HSE06 with spin-orbit coupling where it matters, averaged at 300 K gives KCs3Se4 in No. 71 a direction-averaged hole mass from HSE06 of 3.07 m₀.

HSE06 with spin-orbit coupling where it matters, averaged at 300 K, over all directions predicts that Sn5SrBa4O15 in No. 123 has a direction-averaged hole mass from HSE06 of 2.48 m₀.